First-principles data

formula, symmetry, functional, result
BiCd₂Mn₂InTe₄, #44, r²SCAN+rVV10, energy gain ΔE of the spin-spiral (SS) state vs. the lowest collinear state 4.1 meV per magnetic atom; spin-spiral rotation angle per unit length 228 ° per nm; modulation period of the spiral spin structure 16 angstrom; canting angle from collinear alignment of the spin spiral's closest spins that rotate relative to each other 52 degrees
CrRuP, #62, r2SCAN meta-GGA, energy gain ΔE of the spin-spiral (SS) state vs. the lowest collinear state 0.0 meV per magnetic atom; proportion of the spin-twist energy penalty cancelled by competing interactions 10 %; canting angle from collinear alignment of the spin spiral's closest spins that rotate relative to each other 0.00 degrees; spin-spiral rotation angle per unit length 0 ° per nm
NaCuNi₃O₈, #166, r²SCAN+U, energy gain ΔE of the spin-spiral (SS) state vs. the lowest collinear state 3.7 meV per magnetic atom; spin-spiral rotation angle per unit length 213 ° per nm; modulation period of the spiral spin structure 17 angstrom; canting angle from collinear alignment of the spin spiral's closest spins that rotate relative to each other 60 degrees
alpha-CaCr₂O₄, -, r²SCAN+U, energy gain ΔE of the spin-spiral (SS) state vs. the lowest collinear state 0.0 meV per magnetic atom; proportion of the spin-twist energy penalty cancelled by competing interactions 15 %; canting angle from collinear alignment of the spin spiral's closest spins that rotate relative to each other 0.00 degrees; spin-spiral rotation angle per unit length 0 ° per nm
Fr2BiCu3F11, Cm, r²SCAN+U, energy gain ΔE of the spin-spiral (SS) state vs. the lowest collinear state 1.3 meV per magnetic atom; canting angle from collinear alignment of the spin spiral's closest spins that rotate relative to each other 73 degrees
MnVSiO4, Pnma, r²SCAN+U, energy gain ΔE of the spin-spiral (SS) state vs. the lowest collinear state 0.5 meV per magnetic atom; spin-spiral rotation angle per unit length 56 ° per nm; modulation period of the spiral spin structure 64 angstrom; canting angle from collinear alignment of the spin spiral's closest spins that rotate relative to each other 17 degrees
MgFeInO₄, #160, r²SCAN+U, energy gain ΔE of the spin-spiral (SS) state vs. the lowest collinear state 12.6 meV per magnetic atom; spin-spiral rotation angle per unit length 358 ° per nm; modulation period of the spiral spin structure 10 angstrom; canting angle from collinear alignment of the spin spiral's closest spins that rotate relative to each other 60 degrees
Y₂W₂O₇, #12, r²SCAN+U, energy gain ΔE of the spin-spiral (SS) state vs. the lowest collinear state 0.0 meV per magnetic atom; proportion of the spin-twist energy penalty cancelled by competing interactions 10 %; canting angle from collinear alignment of the spin spiral's closest spins that rotate relative to each other 0.00 degrees; spin-spiral rotation angle per unit length 0 ° per nm
CaMnZnP2, P21/m, r2SCAN meta-GGA, energy gain ΔE of the spin-spiral (SS) state vs. the lowest collinear state 4.9 meV per magnetic atom; modulation period of the spiral spin structure 20 angstrom; canting angle from collinear alignment of the spin spiral's closest spins that rotate relative to each other 36 degrees; spin-spiral rotation angle per unit length 176 ° per nm
Mg₄NiMn₃O₈, #21, r²SCAN+U, energy gain ΔE of the spin-spiral (SS) state vs. the lowest collinear state 1.0 meV per magnetic atom; spin-spiral rotation angle per unit length 145 ° per nm; modulation period of the spiral spin structure 25 angstrom; canting angle from collinear alignment of the spin spiral's closest spins that rotate relative to each other 80 degrees
NiRh₂O₄, #74, r²SCAN+U, energy gain ΔE of the spin-spiral (SS) state vs. the lowest collinear state 0.2 meV per magnetic atom
Sc₃VO₆, #148, r²SCAN+U, energy gain ΔE of the spin-spiral (SS) state vs. the lowest collinear state 0.0 meV per magnetic atom; canting angle from collinear alignment of the spin spiral's closest spins that rotate relative to each other 0.00 degrees; spin-spiral rotation angle per unit length 0 ° per nm
HgReCl6, C2, r²SCAN+rVV10, energy gain ΔE of the spin-spiral (SS) state vs. the lowest collinear state 4.4 meV per magnetic atom; modulation period of the spiral spin structure 17 angstrom; spin-spiral rotation angle per unit length 209 ° per nm
MnCo₂Ga₄, #65, r2SCAN meta-GGA, energy gain ΔE of the spin-spiral (SS) state vs. the lowest collinear state 0.0 meV per magnetic atom; spin-spiral rotation angle per unit length 0 ° per nm; canting angle from collinear alignment of the spin spiral's closest spins that rotate relative to each other 0.00 degrees; proportion of the spin-twist energy penalty cancelled by competing interactions 25 %
NaFe₄In₂SbO₁₂, #53, r²SCAN+U, energy gain ΔE of the spin-spiral (SS) state vs. the lowest collinear state 12.6 meV per magnetic atom; modulation period of the spiral spin structure 23 angstrom; canting angle from collinear alignment of the spin spiral's closest spins that rotate relative to each other 63 degrees; spin-spiral rotation angle per unit length 159 ° per nm
Mn₃Co₄Al, #229, r2SCAN meta-GGA, energy gain ΔE of the spin-spiral (SS) state vs. the lowest collinear state 0.0 meV per magnetic atom; spin-spiral rotation angle per unit length 0 ° per nm; canting angle from collinear alignment of the spin spiral's closest spins that rotate relative to each other 0.00 degrees; proportion of the spin-twist energy penalty cancelled by competing interactions 0.00 %
MgVO₂, #166, r2SCAN meta-GGA, energy gain ΔE of the spin-spiral (SS) state vs. the lowest collinear state 1.2 meV per magnetic atom; spin-spiral rotation angle per unit length 404 ° per nm; modulation period of the spiral spin structure 9 angstrom; canting angle from collinear alignment of the spin spiral's closest spins that rotate relative to each other 60 degrees
LiCuVO₄, #74, r²SCAN+U, energy gain ΔE of the spin-spiral (SS) state vs. the lowest collinear state 0.5 meV per magnetic atom
KCu₂O₂, #63, r²SCAN+U, energy gain ΔE of the spin-spiral (SS) state vs. the lowest collinear state 1.1 meV per magnetic atom; spin-spiral rotation angle per unit length 213 ° per nm; modulation period of the spiral spin structure 17 angstrom; canting angle from collinear alignment of the spin spiral's closest spins that rotate relative to each other 64 degrees
Mn2Pd5Au5, C2/m, r2SCAN meta-GGA, energy gain ΔE of the spin-spiral (SS) state vs. the lowest collinear state 0.0 meV per magnetic atom; canting angle from collinear alignment of the spin spiral's closest spins that rotate relative to each other 0.00 degrees; spin-spiral rotation angle per unit length 0 ° per nm
MnFe₂Pd, #71, r2SCAN meta-GGA, energy gain ΔE of the spin-spiral (SS) state vs. the lowest collinear state 0.0 meV per magnetic atom; spin-spiral rotation angle per unit length 0 ° per nm; canting angle from collinear alignment of the spin spiral's closest spins that rotate relative to each other 0.00 degrees; proportion of the spin-twist energy penalty cancelled by competing interactions 25 %
Sc2Ti3IrO12, P312, r²SCAN+U, energy gain ΔE of the spin-spiral (SS) state vs. the lowest collinear state 5.0 meV per magnetic atom; spin-spiral rotation angle per unit length 508 ° per nm; modulation period of the spiral spin structure 7 angstrom; canting angle from collinear alignment of the spin spiral's closest spins that rotate relative to each other 60 degrees
Fe₆In₇GaO₂₁, #176, r²SCAN+U, energy gain ΔE of the spin-spiral (SS) state vs. the lowest collinear state 4.3 meV per magnetic atom; spin-spiral rotation angle per unit length 272 ° per nm; modulation period of the spiral spin structure 13 angstrom; canting angle from collinear alignment of the spin spiral's closest spins that rotate relative to each other 89 degrees
Lu₂CuFeO₅, #187, r²SCAN+U, energy gain ΔE of the spin-spiral (SS) state vs. the lowest collinear state 10.4 meV per magnetic atom; spin-spiral rotation angle per unit length 716 ° per nm; modulation period of the spiral spin structure 5 angstrom; canting angle from collinear alignment of the spin spiral's closest spins that rotate relative to each other 60 degrees
Y2CoRu3, R-3m, r2SCAN meta-GGA, energy gain ΔE of the spin-spiral (SS) state vs. the lowest collinear state 0.0 meV per magnetic atom; spin-spiral rotation angle per unit length 0 ° per nm; canting angle from collinear alignment of the spin spiral's closest spins that rotate relative to each other 0.00 degrees; proportion of the spin-twist energy penalty cancelled by competing interactions 10 %
V₃O₄, #109, r²SCAN+U, energy gain ΔE of the spin-spiral (SS) state vs. the lowest collinear state 0.0 meV per magnetic atom; spin-spiral rotation angle per unit length 0 ° per nm; canting angle from collinear alignment of the spin spiral's closest spins that rotate relative to each other 0.00 degrees; proportion of the spin-twist energy penalty cancelled by competing interactions 0.00 %
MnPdGa, #194, r2SCAN meta-GGA, energy gain ΔE of the spin-spiral (SS) state vs. the lowest collinear state 0.0 meV per magnetic atom; spin-spiral rotation angle per unit length 0 ° per nm; canting angle from collinear alignment of the spin spiral's closest spins that rotate relative to each other 0.00 degrees; proportion of the spin-twist energy penalty cancelled by competing interactions 40 %
Mg2VO3, I4/mmm, r²SCAN+U, energy gain ΔE of the spin-spiral (SS) state vs. the lowest collinear state 0.0 meV per magnetic atom; proportion of the spin-twist energy penalty cancelled by competing interactions 55 %; canting angle from collinear alignment of the spin spiral's closest spins that rotate relative to each other 0.00 degrees; spin-spiral rotation angle per unit length 0 ° per nm
MnFe₃In₃GaO₁₂, #194, r²SCAN+U, energy gain ΔE of the spin-spiral (SS) state vs. the lowest collinear state 12.3 meV per magnetic atom; spin-spiral rotation angle per unit length 363 ° per nm; modulation period of the spiral spin structure 10 angstrom; canting angle from collinear alignment of the spin spiral's closest spins that rotate relative to each other 61 degrees
NiIn₂Te₄, #164, r²SCAN+rVV10, energy gain ΔE of the spin-spiral (SS) state vs. the lowest collinear state 1.2 meV per magnetic atom; spin-spiral rotation angle per unit length 570 ° per nm; modulation period of the spiral spin structure 6 angstrom; canting angle from collinear alignment of the spin spiral's closest spins that rotate relative to each other 60 degrees
CoHfO₃, #62, r²SCAN+U, energy gain ΔE of the spin-spiral (SS) state vs. the lowest collinear state 1.5 meV per magnetic atom; spin-spiral rotation angle per unit length 420 ° per nm; modulation period of the spiral spin structure 9 angstrom; canting angle from collinear alignment of the spin spiral's closest spins that rotate relative to each other 70 degrees
Ca₄Ni₃CoSi₈O₂₄, #3, r²SCAN+U, energy gain ΔE of the spin-spiral (SS) state vs. the lowest collinear state 0.0 meV per magnetic atom; proportion of the spin-twist energy penalty cancelled by competing interactions 0.00 %; canting angle from collinear alignment of the spin spiral's closest spins that rotate relative to each other 0.00 degrees; spin-spiral rotation angle per unit length 0 ° per nm